First-principles data

Compound  System  Theory  Remark  Result
amorphous In-Zn-O with In:Zn = 1:2  O atom (neighbours Zn at 1.97 Å (which has 4 O), Zn at 1.98 Å (4 O), Zn at 2.00 Å (4 O), Zn at 2.02 Å (4 O)), defect-free quenched configuration #1  r2SCAN  not checked against measurements; a learned potential made the glass  initial-state O 1s binding-energy shift (relative to its element's mean in the defect-free film) 0.40 eV
amorphous InGaZnO4  O atom (bonded to 4 Zn; 3.23 Å from the defect) at interstitial H (charge -1; as a hydroxyl; nearest metals In at 2.5 Å, In at 2.5 Å, In at 2.6 Å, Zn at 2.9 Å and Ga at 3.1 Å)  r2SCAN  not checked against measurements; a learned potential made the glass; metals trap two of the electrons, and in HSE06 such forms are almost never as stable as charge +1; includes a lasting rearrangement of the glass; without the cell's charged background, about 0.2 eV higher per unit of positive charge; with the core hole its sign may differ  initial-state O 1s binding-energy shift (relative to its element's mean in the defect-free film) 0.22 eV; initial-state O 1s binding-energy shift (relative to the same atom without the defect) 0.03 eV
amorphous In-Ga-Zn oxide (In:Ga:Zn = 3:1:1)  O atom (bonded to 2 In and 2 Ga; 3.24 Å from the defect) at interstitial H (charge -1; as a hydroxyl; nearest metals Zn at 2.3 Å, Zn at 2.5 Å, In at 2.5 Å, In at 2.8 Å and Ga at 3.0 Å)  r2SCAN  not checked against measurements; a learned potential made the glass; metals trap two of the electrons, and in HSE06 such forms are almost never as stable as charge +1; includes a lasting rearrangement of the glass; without the cell's charged background, about 0.2 eV higher per unit of positive charge; with the core hole its sign may differ  initial-state O 1s binding-energy shift (relative to its element's mean in the defect-free film) 0.62 eV; initial-state O 1s binding-energy shift (relative to the same atom without the defect) 0.41 eV
In-Ga-Zn oxide (amorphous, 1:2:1 metal atomic ratio)  O atom (bonded to 1 In, 1 Ga and 1 Zn; 3.34 Å from the defect) at an O vacancy (charge 0; the missing O was bonded to 3 In and 1 Ga; nearest metals In at 1.3 Å, Ga at 2.0 Å, In at 2.4 Å, In at 2.5 Å and Zn at 3.1 Å)  r2SCAN  not checked against measurements; a learned potential made the glass; with the core hole its sign may differ  initial-state O 1s binding-energy shift (relative to its element's mean in the defect-free film) -0.10 eV; initial-state O 1s binding-energy shift (relative to the same atom without the defect) 0.29 eV
amorphous In-Ga-O with In:Ga = 3:1  O atom (bonded to 2 In and 1 Ga; to 3 In and 1 Ga without the defect; 2.97 Å from the defect) at interstitial H (charge -1; as H on metal; nearest metals In at 1.8 Å, In at 2.0 Å, Ga at 3.3 Å, Ga at 3.4 Å and Ga at 3.5 Å)  r2SCAN  not checked against measurements; a learned potential made the glass; usually not the lowest form at this charge; includes a lasting rearrangement of the glass; without the cell's charged background, about 0.2 eV higher per unit of positive charge; with the core hole its sign may differ  initial-state O 1s binding-energy shift (relative to its element's mean in the defect-free film) -0.50 eV; initial-state O 1s binding-energy shift (relative to the same atom without the defect) -0.16 eV
In-Ga-Zn oxide (amorphous, 3:1:2 metal atomic ratio)  O atom (neighbours Zn at 1.92 Å (which has 4 O), Zn at 1.97 Å (4 O), Zn at 2.06 Å (5 O), In at 2.14 Å (5 O)), defect-free quenched configuration #3  r2SCAN  not checked against measurements; a learned potential made the glass  initial-state O 1s binding-energy shift (relative to its element's mean in the defect-free film) -0.37 eV
In-Ga-Zn oxide (amorphous, 1:4:1 metal atomic ratio)  O atom (bonded to 3 Ga; to 1 In and 2 Ga without the defect; 1.75 Å from the defect) at an O vacancy (charge +2; the missing O was bonded to 1 In and 2 Ga; nearest metals Ga at 1.7 Å, Ga at 2.1 Å, In at 2.8 Å, Zn at 3.0 Å and Ga at 3.4 Å)  r2SCAN  not checked against measurements; a learned potential made the glass; without the cell's charged background, about 0.2 eV higher per unit of positive charge; with the core hole its sign may differ  initial-state O 1s binding-energy shift (relative to its element's mean in the defect-free film) 0.57 eV; initial-state O 1s binding-energy shift (relative to the same atom without the defect) 0.32 eV
amorphous In-Ga oxide (In:Ga = 1:1)  O atom (bonded to 1 In and 2 Ga; 3.14 Å from the defect) at interstitial H (charge -1; as H on metal; nearest metals Ga at 1.6 Å, Ga at 2.5 Å, Ga at 2.5 Å, In at 2.9 Å and Ga at 3.2 Å)  r2SCAN  not checked against measurements; a learned potential made the glass; usually not the lowest form at this charge; without the cell's charged background, about 0.2 eV higher per unit of positive charge; with the core hole its sign may differ  initial-state O 1s binding-energy shift (relative to its element's mean in the defect-free film) 0.04 eV; initial-state O 1s binding-energy shift (relative to the same atom without the defect) 0.07 eV
In-Ga-Zn oxide (amorphous, 10:1:1 metal atomic ratio)  O atom (bonded to 3 In and 1 Ga; 3.84 Å from the defect) at interstitial H (charge -1; as a hydroxyl; nearest metals In at 2.6 Å, In at 2.6 Å, In at 2.6 Å, In at 2.7 Å and In at 3.4 Å)  r2SCAN  not checked against measurements; a learned potential made the glass; it may ionize in a larger cell; metals trap two of the electrons, and in HSE06 such forms are almost never as stable as charge +1; without the cell's charged background, about 0.2 eV higher per unit of positive charge; with the core hole its sign may differ  initial-state O 1s binding-energy shift (relative to its element's mean in the defect-free film) 0.61 eV; initial-state O 1s binding-energy shift (relative to the same atom without the defect) -0.07 eV
amorphous Ga-Zn oxide (Ga:Zn = 1:1)  O atom (bonded to 1 Ga and 3 Zn; 2.76 Å from the defect) at interstitial H (charge -1; as a hydroxyl; nearest metals Zn at 2.5 Å, Ga at 2.6 Å, Zn at 2.6 Å, Zn at 2.6 Å and Zn at 2.6 Å)  r2SCAN  not checked against measurements; a learned potential made the glass; it may ionize in a larger cell; metals trap two of the electrons, and in HSE06 such forms are almost never as stable as charge +1; includes a lasting rearrangement of the glass; without the cell's charged background, about 0.2 eV higher per unit of positive charge; with the core hole its sign may differ  initial-state O 1s binding-energy shift (relative to its element's mean in the defect-free film) 0.41 eV; initial-state O 1s binding-energy shift (relative to the same atom without the defect) 0.13 eV
amorphous In2O3  O atom (bonded to 4 In; 3.98 Å from the defect) (the higher in shift of 2 such) at an O vacancy holding one H (charge +1; as H on metal; the missing O was bonded to 3 In; nearest metals In at 2.3 Å, In at 2.7 Å, In at 2.8 Å, In at 2.8 Å and In at 3.6 Å)  r2SCAN  not checked against measurements; a learned potential made the glass; without the cell's charged background, about 0.2 eV higher per unit of positive charge; with the core hole its sign may differ  initial-state O 1s binding-energy shift (relative to its element's mean in the defect-free film) 0.48 eV; initial-state O 1s binding-energy shift (relative to the same atom without the defect) 0.15 eV
In-Ga-Zn oxide (amorphous, 4:2:3 metal atomic ratio)  O atom (bonded to 2 In and 1 Ga; 3.14 Å from the defect) at an O vacancy holding one H (charge -1; as H on metal; the missing O was bonded to 1 In, 1 Ga and 2 Zn; nearest metals Zn at 1.6 Å, In at 2.0 Å, In at 2.2 Å, Zn at 2.3 Å and Ga at 3.0 Å)  r2SCAN  not checked against measurements; a learned potential made the glass; it may ionize in a larger cell; metals trap two of the electrons, and in HSE06 such forms are almost never as stable as charge +1; without the cell's charged background, about 0.2 eV higher per unit of positive charge; with the core hole its sign may differ  initial-state O 1s binding-energy shift (relative to its element's mean in the defect-free film) -0.27 eV; initial-state O 1s binding-energy shift (relative to the same atom without the defect) 0.10 eV
In-Ga-Zn oxide (amorphous, 1:1:2 metal atomic ratio)  O atom (neighbours Ga at 1.84 Å (which has 5 O), Zn at 1.98 Å (4 O), In at 2.11 Å (5 O), In at 2.35 Å (6 O)), defect-free quenched configuration #3  r2SCAN  not checked against measurements; a learned potential made the glass  initial-state O 1s binding-energy shift (relative to its element's mean in the defect-free film) -0.22 eV
amorphous In-Zn-O with In:Zn = 1:5  O atom (bonded to 4 Zn; 3.43 Å from the defect) at interstitial H (charge -1; as H on metal; nearest metals Zn at 1.6 Å, Zn at 1.7 Å, Zn at 2.4 Å, Zn at 2.6 Å and Zn at 3.1 Å)  r2SCAN  not checked against measurements; a learned potential made the glass; usually not the lowest form at this charge; without the cell's charged background, about 0.2 eV higher per unit of positive charge; with the core hole its sign may differ  initial-state O 1s binding-energy shift (relative to its element's mean in the defect-free film) 0.17 eV; initial-state O 1s binding-energy shift (relative to the same atom without the defect) -0.05 eV
amorphous In-Ga-O with In:Ga = 2:1  O atom (bonded to 3 In and 1 Ga; 2.66 Å from the defect) at an O vacancy (charge +2; the missing O was bonded to 1 In and 2 Ga; nearest metals Ga at 2.1 Å, In at 2.4 Å, Ga at 2.6 Å, In at 3.3 Å and In at 3.3 Å)  r2SCAN  not checked against measurements; a learned potential made the glass; without the cell's charged background, about 0.2 eV higher per unit of positive charge; with the core hole its sign may differ  initial-state O 1s binding-energy shift (relative to its element's mean in the defect-free film) 0.33 eV; initial-state O 1s binding-energy shift (relative to the same atom without the defect) 0.26 eV
In-Ga-Zn oxide (amorphous, 5:1:6 metal atomic ratio)  O atom (bonded to 2 In, 1 Ga and 1 Zn; 3.12 Å from the defect) at interstitial H (charge -1; as a hydroxyl; nearest metals Zn at 2.4 Å, Zn at 2.5 Å, In at 2.5 Å, Zn at 2.5 Å and In at 2.9 Å)  r2SCAN  not checked against measurements; a learned potential made the glass; metals trap two of the electrons, and in HSE06 such forms are almost never as stable as charge +1; includes a lasting rearrangement of the glass; without the cell's charged background, about 0.2 eV higher per unit of positive charge; with the core hole its sign may differ  initial-state O 1s binding-energy shift (relative to its element's mean in the defect-free film) 0.06 eV; initial-state O 1s binding-energy shift (relative to the same atom without the defect) -0.14 eV
amorphous In-Ga-Zn oxide (In:Ga:Zn = 2:1:2)  O atom (bonded to 2 In and 1 Zn; 2.49 Å from the defect) at interstitial H (charge -1; as H on metal; nearest metals Zn at 1.6 Å, In at 2.1 Å, Zn at 2.5 Å, Ga at 2.5 Å and Zn at 3.2 Å)  r2SCAN  not checked against measurements; a learned potential made the glass; usually not the lowest form at this charge; includes a lasting rearrangement of the glass; without the cell's charged background, about 0.2 eV higher per unit of positive charge; with the core hole its sign may differ  initial-state O 1s binding-energy shift (relative to its element's mean in the defect-free film) -0.39 eV; initial-state O 1s binding-energy shift (relative to the same atom without the defect) -0.39 eV
bilayer of a-Al2O3 on top of a-InGaZn4O7  model's only O atom bonded to one Al, one Ga and one In in the amorphous InGaZn4O7 in a stack  PBEsol on HSE06 geometries  atoms' shifts narrowly missed their lab check; one small model of the interface  initial-state O 1s binding-energy shift (relative to the mean line inside the amorphous InGaZn4O7) -0.24 eV
In-Ga-Zn oxide (amorphous, 2:1:1 metal atomic ratio)  O atom (bonded to 2 In and 2 Zn; 2.71 Å from the defect) at interstitial H (charge -1; as H on metal; nearest metals In at 1.8 Å, In at 2.3 Å, Zn at 2.4 Å, Zn at 3.0 Å and Zn at 3.1 Å)  r2SCAN  not checked against measurements; a learned potential made the glass; usually not the lowest form at this charge; without the cell's charged background, about 0.2 eV higher per unit of positive charge; with the core hole its sign may differ  initial-state O 1s binding-energy shift (relative to its element's mean in the defect-free film) 0.06 eV; initial-state O 1s binding-energy shift (relative to the same atom without the defect) -0.02 eV
In-Ga-Zn oxide (amorphous, 1:3:6 metal atomic ratio)  O atom (neighbours Ga at 1.82 Å (which has 4 O), Ga at 1.88 Å (3 O), Zn at 1.94 Å (4 O); 2.79 Å from the defect) at an O vacancy holding one H (charge +1; as H on metal; the missing O was bonded to 2 Ga and 2 Zn; nearest metals Ga at 1.8 Å, Ga at 2.3 Å, Zn at 2.3 Å, Zn at 2.5 Å and Zn at 3.2 Å)  r2SCAN  not checked against measurements; a learned potential made the glass; without the cell's charged background, about 0.2 eV higher per unit of positive charge; with the core hole its sign may differ  initial-state O 1s binding-energy shift (relative to its element's mean in the defect-free film) 0.28 eV; initial-state O 1s binding-energy shift (relative to the same atom without the defect) -0.76 eV
In-Ga-Zn oxide (amorphous, 1:1:4 metal atomic ratio)  O atom (bonded to 2 Ga and 1 Zn; to 2 Ga and 2 Zn without the defect; 3.69 Å from the defect) at an O vacancy (charge +2; the missing O was bonded to 1 In, 1 Ga and 2 Zn; nearest metals Ga at 2.0 Å, Zn at 2.1 Å, Zn at 2.6 Å, In at 2.7 Å and Zn at 3.2 Å)  r2SCAN  not checked against measurements; a learned potential made the glass; includes a lasting rearrangement of the glass; without the cell's charged background, about 0.2 eV higher per unit of positive charge; with the core hole its sign may differ  initial-state O 1s binding-energy shift (relative to its element's mean in the defect-free film) 0.34 eV; initial-state O 1s binding-energy shift (relative to the same atom without the defect) -0.22 eV
In-Ga-Zn oxide (amorphous, 4:1:1 metal atomic ratio)  O atom (bonded to 4 In; 3.72 Å from the defect) at interstitial H (charge -1; as H on metal; nearest metals In at 1.8 Å, In at 2.5 Å, In at 2.9 Å, Zn at 3.3 Å and Zn at 3.5 Å)  r2SCAN  not checked against measurements; a learned potential made the glass; usually not the lowest form at this charge; includes a lasting rearrangement of the glass; without the cell's charged background, about 0.2 eV higher per unit of positive charge; with the core hole its sign may differ  initial-state O 1s binding-energy shift (relative to its element's mean in the defect-free film) -0.06 eV; initial-state O 1s binding-energy shift (relative to the same atom without the defect) 0.25 eV
amorphous Ga2O3  O atom (bonded to 3 Ga; 2.55 Å from the defect) at an O vacancy (charge +2; the missing O was bonded to 4 Ga; nearest metals Ga at 1.9 Å, Ga at 2.1 Å, Ga at 2.4 Å, Ga at 2.6 Å and Ga at 3.1 Å)  r2SCAN  not checked against measurements; a learned potential made the glass; without the cell's charged background, about 0.2 eV higher per unit of positive charge; with the core hole its sign may differ  initial-state O 1s binding-energy shift (relative to its element's mean in the defect-free film) 0.43 eV; initial-state O 1s binding-energy shift (relative to the same atom without the defect) 0.48 eV
amorphous In-Ga-Zn oxide (In:Ga:Zn = 2:2:1)  O atom (bonded to 2 In and 1 Ga; 2.82 Å from the defect) at interstitial H (charge +1; as a hydroxyl; nearest metals In at 2.6 Å, In at 2.8 Å, In at 2.9 Å, In at 3.0 Å and Ga at 3.1 Å)  r2SCAN  not checked against measurements; a learned potential made the glass; without the cell's charged background, about 0.2 eV higher per unit of positive charge; with the core hole its sign may differ  initial-state O 1s binding-energy shift (relative to its element's mean in the defect-free film) 0.35 eV; initial-state O 1s binding-energy shift (relative to the same atom without the defect) 0.11 eV
amorphous In-Zn-O with In:Zn = 1:3  O atom (neighbours Zn at 1.97 Å (which has 4 O), Zn at 2.00 Å (4 O), Zn at 2.02 Å (5 O), In at 2.11 Å (6 O)), defect-free quenched configuration #1  r2SCAN  not checked against measurements; a learned potential made the glass  initial-state O 1s binding-energy shift (relative to its element's mean in the defect-free film) 0.02 eV
amorphous In-Zn-O with In:Zn = 5:1  O atom (bonded to 3 In and 1 Zn; to 4 In without the defect; 3.56 Å from the defect) at interstitial H (charge -1; as a hydroxyl; nearest metals In at 2.7 Å, In at 2.8 Å, In at 2.8 Å, In at 2.8 Å and In at 2.9 Å)  r2SCAN  not checked against measurements; a learned potential made the glass; metals trap two of the electrons, and in HSE06 such forms are almost never as stable as charge +1; includes a lasting rearrangement of the glass; without the cell's charged background, about 0.2 eV higher per unit of positive charge; with the core hole its sign may differ  initial-state O 1s binding-energy shift (relative to its element's mean in the defect-free film) -0.05 eV; initial-state O 1s binding-energy shift (relative to the same atom without the defect) -0.28 eV